We ran PET-OMat-S+D3(BJ) (machine-learned potential) on Sn3S5Se in Cm (remark: without LO-TO splitting) and found that its highest Γ-point phonon frequency is 327 cm⁻¹.
When In2TeS in Fdd2 is calculated with GGA-PBEsol, the direction-averaged hole mass mh (harmonic mean) is 0.517 m_0.
We ran PBE+D3(BJ) on silica (SiO2) in Pna2_1 (+1.5% biaxial strain in the (001) plane) and found that its average electron effective mass is 0.56 m_0. In experiments on SiO2 (amorphous), the electron mass is 0.5 m_e (film, tunnelling effective mass, thermally grown thin oxide, Fowler-Nordheim tunnelling).
We ran LDA on NiCoSi4 in C2/m and found that its V/N is 12.3 Å³/atom.
We ran HSE on an atomically thin sheet of cobalt chloride (CoCl2) and found that its computed band-gap energy is 4.18 eV.
When Ga4TeSeS2 in Fmm2 is calculated with SevenNet-0 (machine-learned potential), the E_form is -0.40 eV per atom.
When FeTiLa2O6 in P4/mmm is calculated with revTPSS (remark: doubtful), the largest local magnetic moment (spin contribution) is 0.198 Bohr magnetons.
We ran GGA-PBEsol on CaIn2Si2 in P4mm (+1.5% uniaxial strain along [001], other dimensions held) and found that its density of states within about 0.2 eV of the Fermi energy is 0.166 states/eV per atom, its strain energy is 0.856 meV/atom and its uniaxial stress (tension positive) is 0.914 GPa.
When tetragonal BaTiO3 in P4mm is calculated with GGA-PBE (remark: doubtful: it includes the strain energy of another functional's geometry), the relative energy E_rel (reference: Amm2 structure) is 2.14 meV/atom.
When SrPCl in I4mm is calculated with GGA-PBEsol, the mass density is 2.998 g/cc, the nearest-neighbor distance averaged over all atoms is 2.502 Å, the a-axis length is 4.185 Å, the unit-cell edge length c is 9.741 Å and the mean Sr-site bond distance (CN = 5) is 3.047 Å.
We ran GLLB-SC on In2SeS in P-6m2 and found that its computed Eg (direct) is 1.214 eV.
We ran r²SCAN on B-niobium pentoxide in C2/c (+1.6% uniaxial strain along [010], other dimensions held) and found that its average electron effective mass is 1.21 m_0. Measurements on Nb2O5 (α) find an electron mass of 4 m_e (oxygen-deficient, n-type, Seebeck effect).